crystal; system; method; remark; Ea,diff [eV]
additional Cl atom in a-Ta4N5; in one cell, at the highest saddle of the easiest endless path, with nearby atoms Ta 2.47, N 2.53, N 2.55, Ta 2.55, N 2.58, Ta 2.60, Ta 2.78, N 2.81, Ta 2.81, Ta 2.96 Å away, without zero-point energy; DFT-r2SCAN; "not checked against measurements; a most stable site has a host atom moved to another place, and a lower one may have been missed; an unconverged hop may be higher; for H in metallic glasses such barriers are mostly above the measured ones; a learned potential made the glass"; 3.43
an extra O atom in amorphous Ta4N5; mean over cells, without zero-point energy; PBEsol on rescaled r2SCAN geometries; "not checked against measurements; a most stable site has a host atom moved to another place, and a lower one may have been missed; a lower path may have been missed; for H in metallic glasses such barriers are mostly above the measured ones; a learned potential made the glass"; 3.34
additional Cl atom in a-Ti35Si22N43; in one cell, at the highest saddle of the easiest endless path, with nearby atoms Si 2.52, Ti 2.54, N 2.60, Si 2.61, Ti 2.61, Ti 2.62, N 2.64, N 2.81, N 2.87, Ti 3.02 Å away, without zero-point energy; RPBE on rescaled r2SCAN geometries; "not checked against measurements; the glass itself settled at a site, which makes this unsure; a most stable site has a host atom moved to another place, and a lower one may have been missed; the chain of hops may not join up in DFT; for H in metallic glasses such barriers are mostly above the measured ones; a learned potential made the glass"; 2.64
additional O atom in a-TiN; mean over cells, without zero-point energy; DFT-r2SCAN; "not checked against measurements; a most stable site has a host atom moved to another place, and a lower one may have been missed; leaves out a cell with no converged saddle; for H in metallic glasses such barriers are mostly above the measured ones; a learned potential made the glass"; 3.47
an extra H atom in amorphous Pd78Cu6Si16; in one cell, at the highest saddle of the easiest endless path, with nearby atoms Pd 1.70, Pd 1.74, Pd 1.75 Å away, without zero-point energy; RPBE on rescaled r2SCAN geometries; "the same calculation in r2SCAN missed its lab check on diffusion barriers; a lowest site has an imaginary mode, so a lower one may exist; for H in metallic glasses such barriers are mostly above the measured ones; a learned potential made the glass"; 0.21
additional O atom in a-WSi2; in one cell, at the highest saddle of the easiest endless path, with nearby atoms Si 1.71, Si 1.77, Si 1.96, W 2.58 Å away, without zero-point energy; PBEsol on rescaled r2SCAN geometries; "not checked against measurements; the glass itself settled at a site, which makes this unsure; for H in metallic glasses such barriers are mostly above the measured ones; a learned potential made the glass"; 1.75
additional O atom in a-Ti35Al15N50; in one cell, at the highest saddle of the easiest endless path, with nearby atoms Ti 1.80, Ti 1.94, N 2.41 Å away, without zero-point energy; RPBE on rescaled r2SCAN geometries; "not checked against measurements; a most stable site has a host atom moved to another place, and a lower one may have been missed; for H in metallic glasses such barriers are mostly above the measured ones; a learned potential made the glass"; 2.75
an extra O atom in amorphous TaC; in one cell, at the highest saddle of the easiest endless path, with nearby atoms Ta 1.89, Ta 2.03, C 2.30 Å away, without zero-point energy; RPBE on rescaled r2SCAN geometries; "not checked against measurements; the glass itself settled at a site, which makes this unsure; a most stable site has a host atom moved to another place, and a lower one may have been missed; for H in metallic glasses such barriers are mostly above the measured ones; a learned potential made the glass"; 3.48
additional C atom in a-Ta4N5; in one cell, at the highest saddle of the easiest endless path, with nearby atoms N 1.44, Ta 2.03, Ta 2.16, Ta 2.26, Ta 2.44 Å away, without zero-point energy; PBEsol on rescaled r2SCAN geometries; "not checked against measurements; the glass itself settled at a site, which makes this unsure; for H in metallic glasses such barriers are mostly above the measured ones; a learned potential made the glass"; 2.44
additional Cl atom in a-Ti37Al27C36; mean over cells, without zero-point energy; DFT-r2SCAN; "not checked against measurements; a site's energy may be too low, if the glass itself settled; a most stable site has a host atom moved to another place, and a lower one may have been missed; for H in metallic glasses such barriers are mostly above the measured ones; a learned potential made the glass"; 2.43
additional O atom in a-MoN; mean over cells, without zero-point energy; PBEsol on rescaled r2SCAN geometries; "not checked against measurements; a most stable site has a host atom moved to another place, and a lower one may have been missed; an unconverged hop may be higher; leaves out a cell with no converged saddle; for H in metallic glasses such barriers are mostly above the measured ones; a learned potential made the glass"; 2.42
additional F atom in a-TiN; mean over cells, without zero-point energy; DFT-r2SCAN; "not checked against measurements; a cell of the glass isn't fully settled; a most stable site has a host atom moved to another place, and a lower one may have been missed; for H in metallic glasses such barriers are mostly above the measured ones; a learned potential made the glass"; 2.91
additional C atom in a-W2N; in one cell, at the highest saddle of the easiest endless path, with nearby atoms W 1.92, W 1.99, W 2.01 Å away, without zero-point energy; DFT-r2SCAN; "not checked against measurements; the glass itself settled at a site, which makes this unsure; for H in metallic glasses such barriers are mostly above the measured ones; a learned potential made the glass"; 2.53